| crystal | symmetry | system | method | remark | result |
|---|---|---|---|---|---|
| formation of a rearranged PbI2⁺ ion via e⁻ + PbI3 → PbI2⁺ + I + 2e⁻ in the gas phase | - | - | ωB97M-V//ωB97X-D3(BJ) | not checked against measurements | thermochemical threshold energy at 0 K 9.13 eV |
| amorphous Al2O3 surface bearing 7.2 OH groups per nm² | - | reaction PH3 → PH2* + H* (with the H going to the surface's O), 1.11 nm² cell | r2SCAN+rVV10 | this method missed its lab check on barriers; one patch of a glass that a learned potential made; other bonds change too; the slab has a lower form | transition-state energy (relative to the separated reactants) 0.82 eV |
| alpha-quartz SiO2 | P3221 | Zr on Si's site next to interstitial O, charge +2, spin 1, about C1 symmetry, nucleus: Zr with 5 O at 1.89 to 2.36 Å, part of the defect, 3.45 Å from the atom with the most spin | PBEsol on HSE06 geometries | - | net spin on the atom (in its Voronoi cell) 0.000 electrons |
| amorphous In-Ga-Zn oxide (In:Ga:Zn = 1:3:2) | - | O atom (bonded to 1 Ga and 3 Zn at 1.85 to 2.25 Å), defect-free, quenched sample 4 | HSE06 on r2SCAN geometries | such values missed their lab check; a learned potential made the glass | quadrupole coupling C_Q of ¹⁷O -1.84 MHz |
| AlAs4In3 | P-43m, #215 | Na incorporated on the In sublattice, an ordered alloy | HSE | may be too deep; a charge may not be stable | emission width at 300 K (electron capture at charge -1) 0.29 eV |
| GaInO4Zn | P2/m, #10 | Al incorporated on the Zn sublattice adjacent to an O self-interstitial, Ga and Zn ordered in rows, charge 0, spin 1/2, about C1 symmetry, nucleus: In with 6 O at 2.16 to 2.23 Å, 3.44 Å from the atom with the most spin | DD-PBE0 on HSE06 geometries | this charge is never the stable one; the isotropic part lacks core polarization | isotropic ¹¹⁵In hyperfine coupling a 2.78 MHz; axial ¹¹⁵In hyperfine coupling b (A∥ = a + 2b) 0.36 MHz |
| AlNi | Pm-3m, #221 | vacancy-assisted In migration, on Al's site, paired with a vacancy of Al | RPBE on r2SCAN geometries | the same calculation in r2SCAN missed its lab check; an upper bound | activation energy of diffusion at a fixed vacancy concentration 1.54 eV |
| H-terminated Si(001)-(2×1) with one subsurface Ge atom directly below the reaction site | - | reaction SiH2(g) + H* → SiH3* (insertion in a surface bond) at a surface Si atom, 2.36 nm² cell | ωB97M-V//r2SCAN+rVV10 | not checked against measurements; a structure isn't fully relaxed | reaction energy (from the separated reactants to the product) -2.67 eV |
| clean TiN(100) | - | ordered monolayer of the alkyne C6H10 (R-C≡CH → RCC* + ½ H2, R = butyl), 4.48 molecules per nm², 2 per cell | BEEF-vdW on rev-vdW-DF2 geometries | this kind of calculation missed its lab check; such changes were mostly too negative | change in work function on coating 0.99 eV |
| Nb2N | P-31m | Ni migration by the interstitial mechanism | r²SCAN | - | Bader charge of Ni (in the lowest state) -1.00 e; magnetic moment of Ni (in the lowest state) 0.0 μB; relaxation volume (in the lowest state) 10.1 Å³; shortest Ni-Nb distance (in the lowest state) 2.33 Å; shortest Ni-N distance (in the lowest state) 2.58 Å |
| amorphous indium gallium zinc oxide with an atomic ratio of In:Ga:Zn = 1:3:6 | - | Zn atom (bonded to 4 O; 3.27 Å from the defect) at interstitial H (charge +1; as a hydroxyl; nearest metals Zn at 2.5 Å, Zn at 2.7 Å, In at 2.7 Å, Zn at 2.7 Å and Ga at 2.8 Å) | r²SCAN | not checked against measurements; a learned potential made the glass; includes a lasting rearrangement of the glass; without the cell's charged background, about 0.2 eV higher per unit of positive charge; with the core hole its sign may differ | initial-state Zn 1s binding-energy shift (relative to its element's mean in the defect-free film) -0.05 eV; initial-state Zn 1s binding-energy shift (relative to the same atom without the defect) -0.01 eV |
| clean strained Si(001)-(2×1), ε∥ = −1.5% | - | reaction S (adatom) + Si (top layer) → S (top layer) + Si (adatom) (an adatom's exchange into the top layer), 2.29 nm² cell | transition-state theory on RPBE//r2SCAN+rVV10 | not checked against measurements; a bare dimer is flat rather than buckled in some state | log10 of the rate constant of crossing the barrier in s⁻¹ (400 °C) 2.1; log10 of the rate constant of crossing the barrier in s⁻¹ (600 °C) 4.6; log10 of the rate constant of crossing the barrier in s⁻¹ (800 °C) 6.2; log10 of the rate constant of crossing the barrier in s⁻¹ (1000 °C) 7.3 |
| bare Cu(111) | - | reaction C6H4N3* + H2 → benzotriazole + H* at a full inhibitor layer of benzotriazole (bound by benzotriazole → C6H4N3* + ½ H2; 4.7 per nm²), 1.48 nm² cell, gas at 10 Pa | transition-state theory on optB88-vdW//r2SCAN+rVV10 | r2SCAN+rVV10 missed its lab check on layers' densities and losses; other bonds change too | Arrhenius activation energy of desorption of the gaseous product (250 °C) 1.32 eV; log10 of the rate constant of desorption of the gaseous product in s⁻¹ (250 °C) 5.6 |
| In–As bond-breaking step in the wet etching of InAs (modeled by the In(OH)2(H2O)-AsH2 cluster) by CH3COOH(aq) | - | 3 further explicit waters, etchant at 1 mol/L, a path on which the metal first binds the new group | ωB97M-V/C-PCM//B3LYP-D4 | this method missed its lab check; the metal has fewer neighbors than in many solids, so may react far more easily than its film; the metal may hold too few waters; ωB97M-V's barriers on metals are below measured ones | Gibbs energy barrier at 25 °C (largest rise from the reactants or any minimum reached first, even off the path) 113.9 kJ/mol; log10 of the Eyring rate per bond in s⁻¹ (25 °C, 1 mol/L of etchant) -7.2 |
| Si-O bond-breaking reaction between H2O and Si(OH)F2-OH in liquid water | - | 3 further explicit waters, in pure water, associative path | ωB97M-V/SMD//B3LYP-D4 | this method missed its lab check | electronic energy of the reactant complex relative to the separated reactants -43.2 kJ/mol; electronic energy of the first transition state relative to the separated reactants (Si-O forms) -29.7 kJ/mol; electronic energy of the intermediate relative to the separated reactants (adduct) -36.3 kJ/mol; electronic energy of the second transition state relative to the separated reactants (Si-O breaks and 2 H transfers) 21.2 kJ/mol; electronic energy of the product complex relative to the separated reactants -43.3 kJ/mol |
| Pca21-phase Hf0.5Zr0.5O2 doped with 6.25% La and 3.12% Ti (cation-site basis) and containing 1.56% compensating O vacancies (O-site basis) | - | stress-free, one quasi-random Zr15Hf14La2TiO63 cell, single domain, axis 1 the long one and 3 along the polarization as counted from fluorite | r²SCAN | not checked against measurements | elastic constant C11 290 GPa; elastic constant C22 360 GPa; elastic constant C33 356 GPa; elastic constant C23 116 GPa; elastic constant C13 86 GPa; elastic constant C12 110 GPa |
| amorphous In-Ga mixed oxide with a molar In-to-Ga ratio of 1:2 | - | In atom (with a share of the trapped electrons; neighbours O at 2.13, 2.24 and 2.28 Å; nearest metal In at 2.94 Å; 1.91 Å from the defect) at an O vacancy (charge 0; the missing O was bonded to 4 In; nearest metals In at 1.9 Å, In at 2.1 Å, In at 2.2 Å, Ga at 3.3 Å and In at 3.6 Å) | r²SCAN | a learned potential made the glass | gain of s electrons in the atom's sphere (relative to the same atom without the defect) 0.21 |
| ligand exchange reaction [Zn(NH2OH)(H2O)5]²⁺ + NH2OH → [Zn(NH2OH)2(H2O)4]²⁺ + H2O in water | - | ligand, in any protonation state: hydroxylamine | ωB97M-V/SMD//B3LYP-D4 with 12 explicit outer waters plus a DLPNO-CCSD(T) correction found without them | the same calculation in ωB97M-V/SMD missed its lab check; the method's mean absolute error on like measurements is 2.3 log units | log10 of the binding constant at 25 °C 3.8 |
| alpha-C2Y | - | - | PBEsol + Boltzmann transport | the same calculation in r2SCAN missed its lab check | phonon-limited resistivity at 373 K (along a) 20.4 μΩ cm; phonon-limited resistivity at 373 K (along c) 12.0 μΩ cm; phonon-limited resistivity at 373 K (averaged over directions) 16.6 μΩ cm |
| near-interface Si dangling bond (back bonds: 2 Si, 1 O) in HfSiO4 on Si(001) | - | 0.6 Å into the Si from interface 2, the lower (001) face of Si against HfSiO4, total charge 0, reaction: Si• + H2 → Si-H + H | HSE | one path at one site in one model; the released atom ends up bonded, not free; this method missed its lab check | forward barrier 0.79 eV; reverse barrier 1.18 eV; reaction energy (final less initial state) -0.39 eV |
| Rh | Fm-3m, #225 | freestanding 1.14-nm-thick (100)-oriented thin film, 6 atomic layers, with 6.9 H atoms/nm² adsorbed in an ordered layer on the top face, 300 K, current along [011] | r²SCAN | not checked against measurements | ballistic conductance per width 20.7 G₀/nm; ballistic conductance per cross-sectional area 1.40 ×10¹⁵ S/m²; ratio to the bulk's ballistic conductance per area 0.606; ratio to the bulk's conductivity (at the same constant relaxation time) 0.429; ratio to the clean film's ballistic conductance (along the same crystal direction) 0.761 |
| AlH2Br on the (110) surface of molybdenum | - | - | rev-vdW-DF2 | this method missed its lab check on binding energies; some starts fell apart, so it may be short-lived | harmonic free energy of adsorption at 10 Pa (200 °C) -1.85 eV; harmonic free energy of adsorption at 10 Pa (300 °C) -1.59 eV; harmonic free energy of adsorption at 10 Pa (400 °C) -1.34 eV |
| O interstitial in an amorphous In-Zn mixed oxide (In:Zn = 1:2 by moles of metal) | - | at a site where it rests at charge 0 as a peroxide ion, with O bonded to In at 2.23 Å, In at 2.32 Å, and O bonded to In at 2.19 Å, In at 2.29 Å, In at 2.41 Å | HSE | a learned potential made the glass; not checked against measurements, and a related check on crystals missed; a single hole may be bound too weakly; one site in one model | transition level below conduction band (0/-1) 0.34 eV; transition level below conduction band (-1/-2) 1.09 eV; transition level above valence band (0/-1) 1.90 eV; transition level above valence band (-1/-2) 1.15 eV |
| Te-doped InP (F-43m, 6.1×10²⁰ cm⁻³, 3.12% of P sites substituted) | - | periodic array of neutral dopants, at the undoped r2SCAN+rVV10 lattice, no spin-orbit coupling | r²SCAN | not checked against measurements | Fermi level above the conduction band edge (undoped host with as many electrons in rigid bands) 0.920 eV; density of states at the Fermi level (undoped host with as many electrons in rigid bands) 3.7e+21 per eV per cm³ |
| the gas-phase oxygen transfer VOCl3 + CO → VCl3 + CO2 | - | - | PBE0-D3(BJ)//ωB97X-D3(BJ) | the same calculation in ωB97M-V missed its lab check on activation energies; spin-contaminated; part of the path wasn't followed, so the barrier may be higher | transition-state enthalpy at 298 K (relative to the separated reactants, singlet path) 121.7 kJ/mol |
| fcc Cu(111) / about 10 Å of melt-quenched Ta / fcc Cu(111) junction | - | the lowest in energy of 3 small samples, listed from the bottom up, close-packed rows parallel, the two leads aligned | r²SCAN | a learned potential made the glass; the film is partly ordered | mean Bader charge of the interlayer's Ta atoms 0.14 e |
| diamond cubic Si | Fd-3m | Co on Si's site, charge -2, spin 3/2, about Td symmetry, nucleus: Si with 4 Si at 2.36 Å, 5.44 Å from the atom with the most spin, mean of 6 alike | PBEsol on HSE06 geometries | sensitive to the k-mesh; the isotropic part lacks core polarization | isotropic ²⁹Si hyperfine coupling a -0.31 MHz; axial ²⁹Si hyperfine coupling b (A∥ = a + 2b) -0.01 MHz |
| amorphous HfO2 surface bearing 6.7 OH groups per nm² | - | reaction [C5H9O2]* + Hf(NMe2)4 → NMe2* + [C5H9O2]Hf(NMe2)3* (Hf(NMe2)4 = tetrakis(dimethylamido)hafnium) at a full inhibitor layer of pivalic acid (bound by tBuCOOH + OH* → C5H9O2* + H2O; 3.3 per nm²), 1.19 nm² cell, gas at 10 Pa | transition-state theory on ωB97M-V//r2SCAN+rVV10 | not checked against measurements; a chelated product may be lower; a higher saddle may lie on the way; a product has no bond to the surface, and might desorb; an unconfirmed saddle; one patch of a glass that a learned potential made; the product can fall back, so it assumes a further step that takes 1 s; with estimated vibrations | log10 of the net rate per site in s⁻¹, ignoring competing reactions (150 °C) -26.0; log10 of the net rate per site in s⁻¹, ignoring competing reactions (250 °C) -25.0; log10 of the net rate per site in s⁻¹, ignoring competing reactions (350 °C) -24.3 |
| hydroxylated monoclinic ZrO2(-111), with 4.5 bridging OH per nm² | - | reaction O-H* + WF6 → O-WF5* + HF (first ligand exchange), 1.33 nm² cell | r2SCAN+rVV10 | other bonds change too; charges from the smooth valence density | Bader charge of the reacting H atom at the transition state 0.70 e; Bader charge of the reacting W atom at the transition state 3.29 e; Bader charge of the reacting F atom at the transition state -0.70 e |
| gaseous ZrF2Cl2⁺ | - | doublet, cation of: dichlorodifluorozirconium | ωB97X-D3(BJ) | - | Hirshfeld charge on the Zr atom 1.12 e; Hirshfeld charge on each F atom -0.19 e; Hirshfeld charge on each Cl atom 0.12 e; Hirshfeld spin population on the Zr atom 0.00; Hirshfeld spin population on each F atom 0.00; Hirshfeld spin population on each Cl atom 0.50 |
| In2O3 in the amorphous phase | - | O atom (neighbours In at 2.11 Å (which has 5 O), In at 2.22 Å (6 O), In at 2.23 Å (6 O), In at 2.26 Å (6 O)), defect-free, quenched sample 1 | LAK ΔSCF on r2SCAN geometries | not checked against measurements; a learned potential made the glass | core-level O 1s binding-energy shift (relative to its element's mean in the defect-free film) -0.07 eV |
| β-Si3N4(0001) with 6.0 surface NH2 and 6.0 surface NH species per square nanometre | - | reaction N-Zr(NMe2)3* + NH3 → N-Zr(NH2)(NMe2)2* + HNMe2 (co-reactant's ligand exchange; following N-H* + Zr(NMe2)4 → N-Zr(NMe2)3* + HNMe2; the grafted Zr is bonded to one NH and one NH2 of the surface), 1.50 nm² cell | r2SCAN+rVV10 | the saddle covers only part of the step | Bader charge of the reacting Zr atom at the transition state 2.43 e |